DFT results

Sb4S3Te3 (Cm); rev-vdW-DF2 (remark: doubtful: the gap is so narrow that the bands may be inverted); hole mass (harmonic mean over directions) 0.151 m_e
defect chalcopyrite zinc gallium telluride; rSCAN; hole mass (harmonic mean over directions) 0.251 m_e
ScAgP2S6 (P-31c); LDA; hole mass (harmonic mean over directions) 2.063 m_e
PbBr2 (lead dibromide) (Pnma), nanosheet, 3-layer-thick film; r2SCAN+rVV10; hole mass (harmonic mean over directions) 1.187 m_e
Zr2Pt2GeSi (R3m); PBE; hole mass (harmonic mean over directions) 0.427 m_e
Ga3Al2P5 (Cm); PBEsol; hole mass (harmonic mean over directions) 0.258 m_e
Si5C3Ge2 (C2); LDA (remark: doubtful); hole mass (harmonic mean over directions) 0.524 m_e
In2Al8P5As5 (Cm); PBE; hole mass (harmonic mean over directions) 0.424 m_e
GeSb2SeTe3 (Cm); LDA (remark: doubtful: the gap is so narrow that the bands may be inverted); hole mass (harmonic mean over directions) 0.102 m_e
YTaO4 (P21); PBE; hole mass (harmonic mean over directions) 1.930 m_e
HfPtS2Se2 (Pm), sheet, 2 layers; rev-vdW-DF2 (remark: doubtful: the gap is so narrow that the bands may be inverted); hole mass (harmonic mean over directions) 0.322 m_e
Na4CrSO8 (Amm2); LDA+U; hole mass (harmonic mean over directions) 3.253 m_e; energy of mixing from Na2CrO4 and Na2SO4 in the Cmcm structure 2.478 meV/atom
In3GaTe4 (Cmcm); r2SCAN (remark: doubtful: the gap is so narrow that the bands may be inverted); hole mass (harmonic mean over directions) 0.395 m_e
In4Se3S (Cm), nanosheet, 1 monolayer; r2SCAN+D3(BJ) (remark: doubtful); hole mass (harmonic mean over directions) 4.819 m_e
Cd2HfZrO6 (R3); LDA; hole mass (harmonic mean over directions) 2.133 m_e; energy of mixing from CdZrO3 and CdHfO3 in the R3c structure 0.647 meV/atom
K4Mg4SbAs3 (I4mm); LDA (remark: doubtful); hole mass (harmonic mean over directions) 0.580 m_e
Bi2Sb2Se3Te3 (Cm); PBE+D3; hole mass (harmonic mean over directions) 0.416 m_e
Hf4TeS3O20 (Pm); PBE (remark: doubtful); hole mass (harmonic mean over directions) 1.755 m_e
AuGaGeTe2Se2 (C2); PBE+D3(BJ); hole mass (harmonic mean over directions) 0.095 m_e
Mg2HgZn2Te5 (R3m); PBE; hole mass (harmonic mean over directions) 0.198 m_e; shear modulus (Hill average) 14.89 GPa; Young's modulus (Hill average) 39.39 GPa; elastic constant C11 60.22 GPa; elastic constant C12 26.20 GPa
Mg3STe2 (C2/m); LAK; hole mass (harmonic mean over directions) 0.373 m_e
Cd8S4TeSe3 (P3m1); PBEsol+D3(BJ); hole mass (harmonic mean over directions) 0.179 m_e
ScGaO3 (C2/m); PBE (remark: doubtful); hole mass (harmonic mean over directions) 1.412 m_e
BaSr2Ti3O9 (P-3m1); r2SCAN; hole mass (harmonic mean over directions) 1.167 m_e
K6MnCl8 (Fm-3m); r2SCAN (remark: doubtful); hole mass (harmonic mean over directions) 7.098 m_e
Al5PAs4 (Imm2); LDA; hole mass (harmonic mean over directions) 0.251 m_e
1T-hafnium(IV) selenide, nanosheet, 1 monolayer; rev-vdW-DF2; hole mass (harmonic mean over directions) 0.173 m_e
SnSe2 (Fdd2); PBEsol; hole mass (harmonic mean over directions) 0.316 m_e
RbKSe3 (Cm); r2SCAN; hole mass (harmonic mean over directions) 1.309 m_e
Na2Li2ScNbN4 (Pm); PW91 (remark: doubtful); hole mass (harmonic mean over directions) 0.744 m_e
Ga2Sc3InN6 (Cm); PBE; hole mass (harmonic mean over directions) 0.656 m_e
orthorhombic germanium(II) sulfide (Pnma), nanosheet, 1 monolayer; r2SCAN (remark: doubtful); hole mass (harmonic mean over directions) 0.753 m_e